transition-state theory on optB88-vdW//r²SCAN+rVV10 gives the reaction Ru(acac)2(CO)2 → Ru(acac)2(CO)* + CO (Ru(acac)2(CO)2 = bis(acetylacetonato)dicarbonylruthenium) at a full inhibitor layer of (dimethylamino)trimethylsilane (bound by SiMe3(NMe2) + H* → SiC3H9* + C2H7N; 2.8 per nm²) on amorphous SiO$_{2}$ film surface with an areal OH density of 4.1/nm² (cell footprint 1.45 nm², gas pressure set to 10 Pa) (remark: not checked against measurements; a higher saddle may lie on the way; from a constrained structure, not a true saddle; one patch of a glass that a learned potential made; the slab has a lower form; with estimated vibrations) an Arrhenius E$_{a}$ of the reaction from the adsorbed state at 250 °C of 3.15 eV, a log k (base 10, k in s⁻¹) for the surface reaction from the adsorbed state at 250 °C of -19.3, a log k$_{b}$ (base 10, backward reaction, s⁻¹) at 250 °C of 9.4 and a log10 of the fraction of impinging molecules that react at 250 °C of -27.9. transition-state theory on optB88-vdW//r²SCAN+rVV10 predicts that the reaction HfCp(OMe)3 → C8H13HfO3* + H* (by C-H scission; HfCp(OMe)3 = (cyclopentadienyl)trimethoxohafnium) at a full inhibitor layer of acetic acid (bound by AcOH → C2H3O2* + ½ H2; 7.6 per nm²), less one molecule per cell, on bare Ru(0001) slab (cell footprint 1.57 nm², gas pressure set to 10 Pa) (remark: not checked against measurements; with estimated vibrations) has an Arrhenius E$_{a}$ of the reaction from the adsorbed state at 250 °C of 1.58 eV, a log k (base 10, k in s⁻¹) for the surface reaction from the adsorbed state at 250 °C of -6.8, a log k$_{b}$ (base 10, backward reaction, s⁻¹) at 250 °C of 11.5 and a log10 of the fraction of impinging molecules that react at 250 °C of -17.0. transition-state theory on rev-vdW-DF2//r²SCAN+rVV10 predicts that the reaction [C2H4S2]H* + MoCl5 → [C2H4S2]MoCl4* + HCl at a full inhibitor layer of 1,2-ethanedithiol (bound by ethanedithiol + NH2* → C2H5S2* + NH3; 3.4 per nm²) on NH$_{2}$/NH-terminated amorphous Si$_{3}$N$_{4}$ (4.3 NH$_{2}$/nm², 4.3 NH/nm²) (cell footprint 1.16 nm², gas pressure set to 10 Pa) (remark: not checked against measurements; its edge-sharing tetrahedra may be unusually reactive; one patch of a glass that a learned potential made; the reference layer relaxed to a lower form; the slab has a lower form; with estimated vibrations) has an Arrhenius E$_{a}$ of the reaction from the adsorbed state at 400 °C of 0.73 eV, a log k (base 10, k in s⁻¹) for the surface reaction from the adsorbed state at 400 °C of 7.7, a log k$_{b}$ (base 10, backward reaction, s⁻¹) at 400 °C of 8.6 and a log10 of the fraction of impinging molecules that react at 400 °C of -2.9. transition-state theory on optB88-vdW//r²SCAN+rVV10 gives the reaction [C8H17S]* + MoCl5 → Cl* + [C8H17S]MoCl4 at a full inhibitor layer of 1-octanethiol (bound by OctSH + OH* → C8H17S* + H2O; 4.5 per nm²) on amorphous Al$_{2}$O$_{3}$ film surface with an areal OH density of 7.2/nm² (cell footprint 1.11 nm², gas pressure set to 10 Pa) (remark: not checked against measurements; from a constrained structure, not a true saddle; one patch of a glass that a learned potential made; the slab has a lower form; the top may be a constrained point on the way into the layer; with estimated vibrations) an Arrhenius E$_{a}$ of the reaction from the adsorbed state at 400 °C of 0.80 eV, a log k (base 10, k in s⁻¹) for the surface reaction from the adsorbed state at 400 °C of 6.2, a log k$_{b}$ (base 10, backward reaction, s⁻¹) at 400 °C of 5.2 and a log10 of the fraction of impinging molecules that react at 400 °C of -6.4. transition-state theory on optB88-vdW//r²SCAN+rVV10 predicts that the reaction Hf(NMe2)4 → C8H23HfN4* + H* (by C-H scission; Hf(NMe2)4 = tetrakis(dimethylamido)hafnium) at a full inhibitor layer of chlorotrimethylsilane (bound by SiMe3Cl → SiC3H9* + Cl*; 2.0 per nm²) on bare W(110) slab (cell footprint 1.48 nm², gas pressure set to 10 Pa) (remark: not checked against measurements; the inhibitors move aside, over an unknown barrier; with estimated vibrations) has an Arrhenius E$_{a}$ of the reaction from the adsorbed state at 250 °C of 0.80 eV, a log k (base 10, k in s⁻¹) for the surface reaction from the adsorbed state at 250 °C of 0.8 and a log10 of the fraction of impinging molecules that react at 250 °C of -8.5.